Calculations on a free pair of neutral tin and mercury atoms (lowest electronic state found, relative to the separated-atom limit) with scalar-relativistic Hartree-Fock (remark: not checked against measurements) yield an interaction energy (2.6 Å apart) of 0.307 eV.
Calculations on an isolated pair of neutral Sn and Re atoms (lowest electronic state found, relative to the separate atoms) with scalar-relativistic Hartree-Fock (remark: not checked against measurements) yield an interaction energy (0.4 Å apart) of 8249.0 eV, an interaction energy (0.45 Å apart) of 5703.1 eV, an interaction energy (0.5 Å apart) of 4069.4 eV, an interaction energy (0.6 Å apart) of 2227.0 eV, an interaction energy (0.7 Å apart) of 1279.0 eV and an interaction energy (0.8 Å apart) of 753.7 eV.
With scalar-relativistic r2SCAN, we obtain for a free pair of neutral chlorine and rubidium atoms (lowest electronic state found, relative to the separated-atom limit) (remark: not checked against measurements) an interaction energy (0.2 Å apart) of 11513.4 eV, an interaction energy (0.25 Å apart) of 7049.2 eV, an interaction energy (0.3 Å apart) of 4594.8 eV, an interaction energy (0.35 Å apart) of 3171.9 eV, an interaction energy (0.4 Å apart) of 2292.1 eV and an interaction energy (0.45 Å apart) of 1677.0 eV.
With scalar-relativistic Hartree-Fock, we obtain for an isolated pair of neutral P and Lu atoms (lowest electronic state found, relative to the separate atoms) (remark: not checked against measurements) an interaction energy (0.25 Å apart) of 9970.0 eV, an interaction energy (0.3 Å apart) of 6314.8 eV, an interaction energy (0.35 Å apart) of 4213.7 eV, an interaction energy (0.4 Å apart) of 2929.2 eV, an interaction energy (0.45 Å apart) of 2086.9 eV and an interaction energy (0.5 Å apart) of 1506.3 eV.
With scalar-relativistic Hartree-Fock, we obtain for an isolated pair of neutral S and Hg atoms (lowest electronic state found, relative to the separate atoms) (remark: not checked against measurements) an interaction energy (0.3 Å apart) of 7527.8 eV, an interaction energy (0.35 Å apart) of 5074.8 eV, an interaction energy (0.4 Å apart) of 3532.2 eV, an interaction energy (0.45 Å apart) of 2509.4 eV, an interaction energy (0.5 Å apart) of 1823.0 eV and an interaction energy (0.6 Å apart) of 1029.0 eV.
With scalar-relativistic LDA, we obtain for a free pair of neutral bromine and palladium atoms (lowest electronic state found, relative to the separated-atom limit) (remark: not checked against measurements) an interaction energy (0.7 Å apart) of 766.6 eV, an interaction energy (0.8 Å apart) of 471.9 eV, an interaction energy (0.9 Å apart) of 290.2 eV, an interaction energy (1 Å apart) of 176.8 eV, an interaction energy (1.1 Å apart) of 108.3 eV and an interaction energy (1.2 Å apart) of 66.49 eV.
Calculations on a free pair of neutral neon and niobium atoms (lowest electronic state found, relative to the separated-atom limit) with scalar-relativistic PBE0 (remark: not checked against measurements) yield an interaction energy (1.8 Å apart) of 2.079 eV, an interaction energy (2 Å apart) of 0.807 eV, an interaction energy (2.2 Å apart) of 0.336 eV, an interaction energy (2.4 Å apart) of 0.163 eV and an interaction energy (2.6 Å apart) of 0.093 eV.
Calculations on a free pair of neutral nitrogen and bismuth atoms (lowest electronic state found, relative to the separated-atom limit) with scalar-relativistic PBE0 (remark: not checked against measurements; lacks spin-orbit coupling, which matters here) yield an interaction energy (1.4 Å apart) of 7.833 eV, an interaction energy (1.5 Å apart) of 2.840 eV, an interaction energy (1.6 Å apart) of -0.101 eV, an interaction energy (1.8 Å apart) of -2.398 eV and an interaction energy (2 Å apart) of -2.516 eV.
Calculations on a free pair of neutral lithium and strontium atoms (lowest electronic state found, relative to the separated-atom limit) with scalar-relativistic MP2 (remark: not checked against measurements) yield an interaction energy (0.1 Å apart) of 7940.9 eV, an interaction energy (0.125 Å apart) of 5504.6 eV, an interaction energy (0.15 Å apart) of 3985.2 eV, an interaction energy (0.2 Å apart) of 2299.0 eV, an interaction energy (0.25 Å apart) of 1471.6 eV and an interaction energy (0.3 Å apart) of 1017.5 eV.
Calculations on a free pair of neutral chlorine and iridium atoms (lowest electronic state found, relative to the separated-atom limit) with scalar-relativistic Hartree-Fock (remark: not checked against measurements) yield an interaction energy (0.3 Å apart) of 7621.8 eV, an interaction energy (0.35 Å apart) of 5109.7 eV, an interaction energy (0.4 Å apart) of 3536.9 eV, an interaction energy (0.45 Å apart) of 2494.6 eV, an interaction energy (0.5 Å apart) of 1797.0 eV and an interaction energy (0.6 Å apart) of 996.9 eV.
Calculations on an isolated pair of neutral Al and Rh atoms (lowest electronic state found, relative to the separate atoms) with scalar-relativistic MP2 (remark: not checked against measurements) yield an interaction energy (1.1 Å apart) of 56.82 eV, an interaction energy (1.2 Å apart) of 33.53 eV, an interaction energy (1.3 Å apart) of 19.13 eV, an interaction energy (1.4 Å apart) of 10.12 eV, an interaction energy (1.5 Å apart) of 4.403 eV and an interaction energy (1.6 Å apart) of 0.741 eV.
Calculations on an isolated pair of neutral He and Pb atoms (lowest electronic state found, relative to the separate atoms) with scalar-relativistic r2SCAN (remark: not checked against measurements) yield an interaction energy (0.35 Å apart) of 764.3 eV, an interaction energy (0.4 Å apart) of 542.1 eV, an interaction energy (0.45 Å apart) of 393.1 eV and an interaction energy (0.5 Å apart) of 291.3 eV.
Calculations on a free pair of neutral chromium and technetium atoms (lowest electronic state found, relative to the separated-atom limit) with scalar-relativistic MP2 (remark: not checked against measurements; far from CCSD(T), as second order isn't enough) yield an interaction energy (1.2 Å apart) of 24.60 eV, an interaction energy (1.3 Å apart) of 8.295 eV and an interaction energy (1.8 Å apart) of 0.577 eV.
With scalar-relativistic r2SCAN, we obtain for a free pair of neutral selenium and gold atoms (lowest electronic state found, relative to the separated-atom limit) (remark: not checked against measurements) an interaction energy (0.8 Å apart) of 574.3 eV, an interaction energy (0.9 Å apart) of 353.2 eV, an interaction energy (1 Å apart) of 218.8 eV, an interaction energy (1.1 Å apart) of 135.3 eV, an interaction energy (1.2 Å apart) of 83.86 eV and an interaction energy (1.3 Å apart) of 51.86 eV.
With scalar-relativistic CCSD(T), we obtain for an isolated pair of neutral Ga and In atoms (lowest electronic state found, relative to the separate atoms) (remark: not checked against measurements) an interaction energy (1.4 Å apart) of 27.82 eV, an interaction energy (1.5 Å apart) of 17.96 eV, an interaction energy (1.6 Å apart) of 11.54 eV, an interaction energy (1.8 Å apart) of 4.326 eV, an interaction energy (2 Å apart) of 1.055 eV and an interaction energy (2.2 Å apart) of -0.398 eV.
Calculations on a free pair of neutral nickel and rhenium atoms (lowest electronic state found, relative to the separated-atom limit) with scalar-relativistic PBE0 (remark: not checked against measurements) yield an interaction energy (0.35 Å apart) of 7466.8 eV, an interaction energy (0.4 Å apart) of 5029.8 eV, an interaction energy (0.45 Å apart) of 3508.6 eV, an interaction energy (0.5 Å apart) of 2514.5 eV, an interaction energy (0.6 Å apart) of 1342.4 eV and an interaction energy (0.7 Å apart) of 724.6 eV.
Calculations on a free pair of neutral hydrogen and chromium atoms (lowest electronic state found, relative to the separated-atom limit) with scalar-relativistic CCSD(T) (remark: not checked against measurements) yield an interaction energy (0.35 Å apart) of 179.4 eV, an interaction energy (0.4 Å apart) of 126.0 eV, an interaction energy (0.45 Å apart) of 90.28 eV, an interaction energy (0.5 Å apart) of 65.90 eV, an interaction energy (0.6 Å apart) of 36.94 eV and an interaction energy (0.7 Å apart) of 21.78 eV.
Calculations on a free pair of neutral antimony and xenon atoms (lowest electronic state found, relative to the separated-atom limit) with scalar-relativistic Hartree-Fock (remark: not checked against measurements) yield an interaction energy (2.4 Å apart) of 4.124 eV, an interaction energy (2.6 Å apart) of 2.976 eV, an interaction energy (2.8 Å apart) of 2.007 eV, an interaction energy (3 Å apart) of 1.243 eV, an interaction energy (3.25 Å apart) of 0.679 eV and an interaction energy (3.5 Å apart) of 0.367 eV.
Calculations on a free pair of neutral boron and thallium atoms (lowest electronic state found, relative to the separated-atom limit) with scalar-relativistic LDA (remark: not checked against measurements) yield an interaction energy (0.2 Å apart) of 6428.0 eV, an interaction energy (0.25 Å apart) of 3983.7 eV, an interaction energy (0.3 Å apart) of 2624.2 eV, an interaction energy (0.35 Å apart) of 1784.5 eV, an interaction energy (0.4 Å apart) of 1250.4 eV and an interaction energy (0.45 Å apart) of 903.4 eV.
With scalar-relativistic r2SCAN, we obtain for a free pair of neutral argon and iron atoms (lowest electronic state found, relative to the separated-atom limit) (remark: not checked against measurements) an interaction energy (0.5 Å apart) of 908.2 eV, an interaction energy (0.6 Å apart) of 521.5 eV, an interaction energy (0.7 Å apart) of 288.8 eV, an interaction energy (0.8 Å apart) of 166.2 eV, an interaction energy (0.9 Å apart) of 103.1 eV and an interaction energy (1 Å apart) of 67.87 eV.
With scalar-relativistic Hartree-Fock, we obtain for an isolated pair of neutral Be and Au atoms (lowest electronic state found, relative to the separate atoms) (remark: not checked against measurements) an interaction energy (1.6 Å apart) of 1.430 eV and an interaction energy (1.8 Å apart) of -0.458 eV.
Calculations on a free pair of neutral iron and strontium atoms (lowest electronic state found, relative to the separated-atom limit) with scalar-relativistic CCSD(T) (remark: not checked against measurements; less sure, as one determinant describes the pair poorly) yield an interaction energy (0.6 Å apart) of 908.0 eV, an interaction energy (0.7 Å apart) of 530.8 eV, an interaction energy (1.6 Å apart) of 7.032 eV, an interaction energy (1.8 Å apart) of 3.496 eV and an interaction energy (2 Å apart) of 2.239 eV.
With scalar-relativistic PBE0, we obtain for a free pair of neutral molybdenum and lutetium atoms (lowest electronic state found, relative to the separated-atom limit) (remark: not checked against measurements) an interaction energy (1.4 Å apart) of 29.26 eV, an interaction energy (1.5 Å apart) of 17.37 eV, an interaction energy (1.6 Å apart) of 10.07 eV, an interaction energy (1.8 Å apart) of 2.657 eV, an interaction energy (2 Å apart) of -0.070 eV and an interaction energy (2.2 Å apart) of -0.919 eV.
With scalar-relativistic Hartree-Fock, we obtain for a free pair of neutral technetium and gold atoms (lowest electronic state found, relative to the separated-atom limit) (remark: not checked against measurements) an interaction energy (0.4 Å apart) of 7741.5 eV, an interaction energy (0.45 Å apart) of 5384.7 eV, an interaction energy (0.5 Å apart) of 3832.3 eV, an interaction energy (0.6 Å apart) of 2096.7 eV, an interaction energy (0.7 Å apart) of 1216.5 eV and an interaction energy (0.8 Å apart) of 716.6 eV.
Calculations on a free pair of neutral helium and germanium atoms (lowest electronic state found, relative to the separated-atom limit) with scalar-relativistic CCSD(T) (remark: not checked against measurements) yield an interaction energy (2.2 Å apart) of 0.123 eV and an interaction energy (2.4 Å apart) of 0.048 eV.
With scalar-relativistic r2SCAN, we obtain for a free pair of neutral selenium and iodine atoms (lowest electronic state found, relative to the separated-atom limit) (remark: not checked against measurements) an interaction energy (0.7 Å apart) of 891.1 eV, an interaction energy (0.8 Å apart) of 542.4 eV, an interaction energy (0.9 Å apart) of 335.8 eV, an interaction energy (1 Å apart) of 215.3 eV, an interaction energy (1.1 Å apart) of 142.4 eV and an interaction energy (1.2 Å apart) of 95.85 eV.
Calculations on a free pair of neutral krypton and lutetium atoms (lowest electronic state found, relative to the separated-atom limit) with scalar-relativistic CCSD(T) (remark: not checked against measurements) yield an interaction energy (2 Å apart) of 5.487 eV, an interaction energy (2.2 Å apart) of 2.803 eV, an interaction energy (2.4 Å apart) of 1.500 eV, an interaction energy (2.6 Å apart) of 0.866 eV, an interaction energy (2.8 Å apart) of 0.486 eV and an interaction energy (3.75 Å apart) of 0.050 eV.
With scalar-relativistic MP2, we obtain for a free pair of neutral bromine and strontium atoms (lowest electronic state found, relative to the separated-atom limit) (remark: not checked against measurements) an interaction energy (1.4 Å apart) of 41.26 eV, an interaction energy (1.5 Å apart) of 28.74 eV, an interaction energy (1.6 Å apart) of 19.28 eV, an interaction energy (1.8 Å apart) of 7.569 eV, an interaction energy (2 Å apart) of 1.410 eV and an interaction energy (2.2 Å apart) of -1.726 eV.
Calculations on a free pair of neutral molybdenum and thallium atoms (lowest electronic state found, relative to the separated-atom limit) with scalar-relativistic LDA (remark: not checked against measurements; lacks spin-orbit coupling, which matters here) yield an interaction energy (1.1 Å apart) of 179.4 eV, an interaction energy (1.2 Å apart) of 117.9 eV, an interaction energy (1.3 Å apart) of 78.59 eV, an interaction energy (1.4 Å apart) of 52.81 eV, an interaction energy (1.5 Å apart) of 35.04 eV and an interaction energy (1.6 Å apart) of 22.82 eV.
Calculations on an isolated pair of neutral Cd and Au atoms (lowest electronic state found, relative to the separate atoms) with scalar-relativistic r2SCAN (remark: not checked against measurements) yield an interaction energy (0.9 Å apart) of 484.0 eV, an interaction energy (1 Å apart) of 308.3 eV, an interaction energy (1.1 Å apart) of 199.7 eV, an interaction energy (1.2 Å apart) of 130.4 eV, an interaction energy (1.3 Å apart) of 85.65 eV and an interaction energy (1.4 Å apart) of 56.10 eV.
Calculations on a free pair of neutral tungsten and thallium atoms (lowest electronic state found, relative to the separated-atom limit) with scalar-relativistic CCSD(T) (remark: not checked against measurements; lacks spin-orbit coupling, which matters here; less sure, as one determinant describes the pair poorly) yield an interaction energy (1.4 Å apart) of 62.61 eV, an interaction energy (1.5 Å apart) of 41.68 eV and an interaction energy (2 Å apart) of 4.577 eV.
Calculations on a free pair of neutral aluminum and tungsten atoms (lowest electronic state found, relative to the separated-atom limit) with scalar-relativistic LDA (remark: not checked against measurements; lacks spin-orbit coupling, which matters here) yield an interaction energy (1.5 Å apart) of 11.59 eV, an interaction energy (1.6 Å apart) of 7.035 eV, an interaction energy (1.8 Å apart) of 1.790 eV, an interaction energy (2 Å apart) of -0.855 eV, an interaction energy (2.2 Å apart) of -2.075 eV and an interaction energy (2.4 Å apart) of -2.773 eV.